First-principles data

formula & symmetry & case & theory & result \\
\hline
CsTlMgSnO$_{4}$ & R3, no. 146 & - & r²SCAN & volume 19 Å³ per atom \\
Sc$_{11}$Hg$_{4}$B$_{20}$ & P$\bar{6}$m2, no. 187 & - & r²SCAN & density 6.00 g/cm³; energy above competing phases 16 meV/atom; cohesive energy 5.65 eV/atom; states at Fermi level 0.32 per eV per atom \\
Na7InCl8 & P4/mmm & - & r²SCAN+rVV10 & density 2.50 g/cm³; energy above competing phases 44 meV/atom; cohesive energy 3.28 eV/atom \\
rock-salt LaTe & - & (100) facet & r²SCAN & surface energy 0.4 J/m² \\